DFT results

We ran DFT-r2SCAN on AuGaSn2 in R3m, rhombohedral and found that its absorptive part of the interband relative permittivity at 3 eV is 13 and its absorptive part of the interband relative permittivity at 5 eV is 3.7.
When Y6In5Sn in Immm, orthorhombic is calculated with DFT-r2SCAN, the absorptive part of the interband relative permittivity at 3 eV is 11 and the absorptive part of the interband relative permittivity at 5 eV is 5.8.